Simulation summary

Crystal	System	Functional	Remark	Result
amorphous SiO2 surface with an OH density of 4.1 nm⁻²	reaction O-H* + Ru(EtCp)2 → O-Ru(EtCp)* + EtCpH (Ru(EtCp)2 = bis(ethylcyclopentadienyl)ruthenium) at a full inhibitor layer of (3-aminopropyl)triethoxysilane (bound by APTES + H* → SiC7H18NO2* + C2H6O; 1.4 per nm²), less one molecule per cell,, at a gas pressure of 10 Pa, in a 1.45 nm² simulation cell	transition-state theory on ωB97M-V//r2SCAN+rVV10	not checked against measurements; one patch of a glass that a learned potential made; the product can fall back, so it assumes a further step that takes 1 s; the slab has a lower form; with estimated vibrations	log10 of the site-normalized net reaction rate in s⁻¹ at 150 °C, with competing channels neglected -22.2; log10 of the site-normalized net reaction rate in s⁻¹ at 250 °C, with competing channels neglected -18.1; log10 of the site-normalized net reaction rate in s⁻¹ at 350 °C, with competing channels neglected -15.7
bare W(110) surface	reaction HfCp(NMe2)3 → Hf(C5H5)(NMe2)2* + NMe2* (HfCp(NMe2)3 = (cyclopentadienyl)tris(dimethylamido)hafnium) at a full inhibitor layer of 1-hexyne (bound by BuCCH → C6H9* + ½ H2; 5.4 per nm²), less one molecule per cell,, at a gas pressure of 10 Pa, in a 1.48 nm² simulation cell	transition-state theory on r2SCAN+rVV10	not checked against measurements; from a constrained structure, not a true saddle; the final products' energy is unknown; with estimated vibrations	log10 of the site-normalized net reaction rate in s⁻¹ at 150 °C, with competing channels neglected -70.0; log10 of the site-normalized net reaction rate in s⁻¹ at 250 °C, with competing channels neglected -58.0; log10 of the site-normalized net reaction rate in s⁻¹ at 350 °C, with competing channels neglected -49.8
amorphous HfO2 surface with an OH density of 6.7 nm⁻²	reaction O-H* + HfCpCl3 → O-Hf(C5H5)Cl2* + HCl (HfCpCl3 = trichloro(cyclopentadienyl)hafnium), at a gas pressure of 10 Pa, in a 1.19 nm² simulation cell	transition-state theory on HSE06-D3(BJ)//r2SCAN+rVV10	r2SCAN+rVV10 missed its lab check on sticking probabilities; from a constrained structure, not a true saddle; one patch of a glass that a learned potential made; with estimated vibrations	log10 of the site-normalized net reaction rate in s⁻¹ at 150 °C, with competing channels neglected -0.3; log10 of the site-normalized net reaction rate in s⁻¹ at 250 °C, with competing channels neglected 2.2; log10 of the site-normalized net reaction rate in s⁻¹ at 350 °C, with competing channels neglected 3.6; log10 of the site-normalized net reaction rate in s⁻¹ at 450 °C, with competing channels neglected 4.0
amorphous Al2O3 surface with an OH density of 7.2 nm⁻²	reaction O-H* + MoCl5 → O-MoCl4* + HCl at a full inhibitor layer of CF3COOH (bound by CF3COOH + OH* → C2O2F3* + H2O; 3.6 per nm²), at a gas pressure of 10 Pa, in a 1.11 nm² simulation cell	transition-state theory on r2SCAN+rVV10	not checked against measurements; one patch of a glass that a learned potential made; the slab has a lower form; with estimated vibrations	log10 of the site-normalized net reaction rate in s⁻¹ at 250 °C, with competing channels neglected -14.6; log10 of the site-normalized net reaction rate in s⁻¹ at 400 °C, with competing channels neglected -11.9; log10 of the site-normalized net reaction rate in s⁻¹ at 550 °C, with competing channels neglected -10.1
bare Ru(0001)	reaction HfCp(NMe2)3 → C11H22HfN3* + H* (by C-H scission; HfCp(NMe2)3 = (cyclopentadienyl)tris(dimethylamido)hafnium) at a full inhibitor layer of diethyl sulfide (bound by Et2S → C2H5S* + C2H5*; 2.5 per nm²), 1.57 nm² cell, gas at 10 Pa	transition-state theory on r2SCAN+rVV10	not checked against measurements; an unconfirmed saddle; assumes that the H is carried off; the inhibitors move aside, over an unknown barrier; with estimated vibrations	log10 of the site-normalized net reaction rate in s⁻¹ at 150 °C, with competing channels neglected -8.7; log10 of the site-normalized net reaction rate in s⁻¹ at 250 °C, with competing channels neglected -8.4; log10 of the site-normalized net reaction rate in s⁻¹ at 350 °C, with competing channels neglected -8.1
β-Si3N4(0001) with 6.0 OH and 6.0 NH per nm²	reaction O-H* + SiMe2(NMe2)2 → O-SiMe2(NMe2)* + HNMe2 (SiMe2(NMe2)2 = bis(dimethylamino)dimethylsilane), 1.50 nm² cell, gas at 10 Pa	transition-state theory on rev-vdW-DF2//r2SCAN+rVV10	this method missed its lab check on sticking probabilities; a lower path may exist; the slab has a lower form	log10 of the site-normalized net reaction rate in s⁻¹ at 150 °C, with competing channels neglected -3.2; log10 of the site-normalized net reaction rate in s⁻¹ at 250 °C, with competing channels neglected -3.1; log10 of the site-normalized net reaction rate in s⁻¹ at 350 °C, with competing channels neglected -3.1; log10 of the site-normalized net reaction rate in s⁻¹ at 450 °C, with competing channels neglected -3.0